Calculated properties

| compound | space group | system | theory | remark | result |
|---|---|---|---|---|---|
| W | Im-3m | Hf_W at the (112) CTB | PBEsol on r²SCAN geometries | not checked against measurements | segregation energy at the site closest to the fault plane (negative = bound) -0.040 eV |
| SiC | P63mc | substitutional P on the Si site at the (4,1) stacking fault on the (0001) plane, 4H polytype, Zhdanov numbers counted towards the Si face, charge +1 | PBEsol on rescaled r²SCAN geometries (VASP) | not checked against measurements; uncertain by about 0.005 eV from the potential step across the fault | energy change on moving the guest from a bulk cubic site on its lower-energy side of the polar fault to the site nearest the fault plane (negative if bound) 0.098 eV; energy change on moving the guest from a bulk cubic site on its lower-energy side of the polar fault to the lowest-energy site near the fault (negative if bound) -0.003 eV |
| CdTe | F-43m | In_Cd at the (111) CTB, a rotation twin, charge +1 | HSE06 on r²SCAN geometries | not checked against measurements | dopant segregation energy at the site closest to the fault plane, taken from the side of the polar fault with the lower dopant energy, negative values meaning segregation is favored 0.007 eV; dopant segregation energy at the most favorable site near the fault, taken from the side of the polar fault with the lower dopant energy, negative values meaning segregation is favored 0.000 eV |
| substitutional B at the Co site 2.1 Å below the Al/Co-terminated CoAl(110) surface | - | B relaxes off the site | r²SCAN+rVV10 on rescaled rev-vdW-DF2 geometries | the same calculation in rev-vdW-DF2 missed its lab check on pure metals; the slab may have a lower magnetic state; reference state: run without spin, though it may be magnetic | energy of the impurity at this site relative to the same kind of site 4.1 Å deep (negative means more stable here) -1.18 eV |
| AlAs | F-43m | substitutional Ge on the As sublattice at an anti-phase boundary on (110), after sliding sideways from the ideal structure, charge -1 | r2SCAN | not checked against measurements; the reference site may not be converged | segregation energy at the site closest to the fault plane (negative = bound) -0.511 eV |
| Ag | Fm-3m | Te_Ag at the (111) intrinsic stacking fault | r²SCAN (VASP) | not checked against measurements | segregation energy at the site closest to the fault plane (negative = bound) -0.066 eV |
| GaN | P63mc | Ge on Ga's site at the prismatic stacking fault on (11-20), with a shift of 1/2[1-101], charge +1 | r2SCAN | not checked against measurements | segregation energy at the site closest to the fault plane (negative = bound) 0.039 eV; E_seg at the most stable site near the fault, negative for binding -0.121 eV |
| (100) face of palladium with one nickel atom incorporated substitutionally in its first atomic layer | - | - | r²SCAN+rVV10 on rescaled rev-vdW-DF2 geometries | the same calculation in rev-vdW-DF2 missed its lab check on pure metals; magnetic, but relaxed without spin; reference state: magnetic, but relaxed without spin | energy of the impurity at this site relative to the same kind of site 3.9 Å deep (negative means more stable here) 0.24 eV |